Computed values

## Ga7P6Sb [R3m], neutral P vacancy (site 4 of 6), 42-atom cell
DFT-r2SCAN results
remark: doubtful
net spin moment of the cell: 1 μB
largest spin moment on one atom: 0.119 μB

## GdTaO4 [P2/c, no. 13], Hf_{Ta}, 25% Hf doping
DFT-PBEsol results
net spin moment of the cell: 27 μB
largest spin moment on one atom: 6.859 μB

## rock-salt KCl, O_{Cl}, 12.5% O doping
DFT-PBEsol results
net spin moment of the cell: 1 μB
largest spin moment on one atom: 0.526 μB

## In4Al3PAs6 [R3m, no. 160], Hg_{In} (site 1 of 4), sublattice concentration 1/12
rMS-RPBEl results
remark: doubtful
net spin moment of the cell: 0.349 μB
largest spin moment on one atom: 0.040 μB